{"formula": "InAlB₂As₄", "sg": "I4̄2m", "xc": "WC", "remark": "doubtful: it includes the strain energy of another functional's geometry", "formation energy [eV per atom]": 0.09}
{"formula": "C22H25Br2NO2S2Si", "sg": "P-1", "xc": "DFT (PBEsol)", "remark": "doubtful: it includes the strain energy of another functional's geometry", "formation energy [eV per atom]": -0.13}
{"formula": "MgCdHg₂Se₄", "sg": "P3m1", "xc": "optB88-vdW", "remark": "doubtful: it includes the strain energy of another functional's geometry", "formation energy [eV per atom]": -0.64}
{"formula": "RbBiV2O6", "sg": "I-42m", "xc": "DFT-LDA", "remark": "doubtful: it includes the strain energy of another functional's geometry", "formation energy [eV per atom]": -2.16}
{"formula": "TiReFe₄", "sg": "F4̄3m", "xc": "DFT (PBEsol)", "formation energy [eV per atom]": -0.15}
{"formula": "FePd₂Rh", "sg": "I4̄m2", "xc": "HSE06 hybrid DFT", "remark": "doubtful: it includes the strain energy of another functional's geometry", "formation energy [eV per atom]": -0.22}
{"formula": "PtAs₂O₂", "sg": "R3̄m", "xc": "rev-vdW-DF2", "formation energy [eV per atom]": -0.22}
{"formula": "HT-TiPtGe", "sg": "Pnma", "xc": "DFT-LDA", "remark": "doubtful: it includes the strain energy of another functional's geometry", "formation energy [eV per atom]": -0.84}
{"formula": "SrZn₂Sn₂", "sg": "P2₁/m", "xc": "r2SCAN meta-GGA", "formation energy [eV per atom]": -0.40}
{"formula": "Mg₂KAlTe₄", "sg": "I4̄2m", "xc": "rSCAN", "remark": "doubtful: it includes the strain energy of another functional's geometry", "formation energy [eV per atom]": -0.93}
{"formula": "C₂H₉N₄O₄Bi", "sg": "Cc", "xc": "SevenNet-0+D3(BJ) (machine-learned potential)", "formation energy [eV per atom]": -0.70}
{"formula": "Sr₂LuInTe₄", "sg": "Imma", "case": "C2/m configuration, 46% heteroatomic pairs", "xc": "r2SCAN meta-GGA", "formation energy [eV per atom]": -1.47}
{"formula": "ScPt₂Ge", "sg": "Cmcm", "xc": "DFT-LDA", "remark": "doubtful: it includes the strain energy of another functional's geometry", "formation energy [eV per atom]": -1.00}
{"formula": "Cs4RbKSb2", "sg": "P-62m", "xc": "PET-OMat-S (machine-learned potential)", "formation energy [eV per atom]": -0.39}
{"formula": "Sc3Te4", "sg": "I-43d", "xc": "DFT (PBEsol)", "formation energy [eV per atom]": -1.09}
{"formula": "MgCd", "sg": "P4/mmm", "expt.": "MgCd (B19, Pmma): formation enthalpy -16.3 kJ/mol", "xc": "DFT (PBEsol)", "formation energy [eV per atom]": -0.11}
{"formula": "TiW₂Re₄", "sg": "I4mm", "xc": "DFT (PBEsol)", "formation energy [eV per atom]": -0.01}
{"formula": "Pd₇Li₃", "sg": "C2/m", "xc": "OFR2", "remark": "doubtful: it includes the strain energy of another functional's geometry", "formation energy [eV per atom]": -0.25}
{"formula": "ZnAuAg₃", "sg": "Cm", "xc": "HSE06 hybrid DFT", "remark": "doubtful: it includes the strain energy of another functional's geometry", "formation energy [eV per atom]": -0.06}
{"formula": "Mg₃Hg₃S₄Se₂", "sg": "P3m1", "xc": "PET-OMAD-S (machine-learned potential)", "formation energy [eV per atom]": -0.75}
{"formula": "Ni4InSn2Sb", "sg": "I4/mmm", "xc": "r2SCAN meta-GGA", "formation energy [eV per atom]": 0.16}
{"formula": "C₄H₅NO₄Se", "sg": "P1̄", "xc": "r2SCAN+D3(BJ)", "remark": "doubtful: it includes the strain energy of another functional's geometry", "formation energy [eV per atom]": -0.32}
{"formula": "Zn₃S₂Se", "sg": "P4̄m2", "xc": "PET-OMat-S+D3(BJ) (machine-learned potential)", "formation energy [eV per atom]": -0.79}
{"formula": "La₂Y₄Au₄ZnAgIn₆", "sg": "Imm2", "xc": "HSE06 hybrid DFT", "formation energy [eV per atom]": -0.74}
{"formula": "CdSn₃Se₂Te₂", "sg": "R3m", "xc": "SCAN", "formation energy [eV per atom]": -0.32}
{"formula": "Ti₂Cr₂N₃", "sg": "I4/mmm", "xc": "r2SCAN meta-GGA", "formation energy [eV per atom]": -1.12}
{"formula": "Ag2MnGeSe4", "sg": "I-42m", "xc": "PET-OMat-S (machine-learned potential)", "formation energy [eV per atom]": -0.26}
{"formula": "Pt₂CoNi₉", "sg": "P4/mmm", "xc": "r2SCAN meta-GGA", "formation energy [eV per atom]": -0.06}
{"formula": "Cs₂PbF₆", "sg": "Fm3̄m", "xc": "SevenNet-l3i5 (machine-learned potential)", "formation energy [eV per atom]": -2.47}
{"formula": "cubic ScPb₂TaO₆", "xc": "r2SCAN meta-GGA", "formation energy [eV per atom]": -2.61}
{"formula": "B2 HfIr", "sg": "Pm3̄m", "expt.": "HfIr (phase not stated): formation enthalpy -196.1 kJ/mol (crystal structure not reported)", "xc": "RPA@PBEsol", "remark": "doubtful: it includes the strain energy of another functional's geometry", "formation energy [eV per atom]": -0.87}
{"formula": "In₄P₂BiSb", "sg": "Pm", "case": "Pm configuration, 50% heteroatomic pairs", "xc": "PET-MAD-S 1.6 (machine-learned potential)", "formation energy [eV per atom]": -0.20}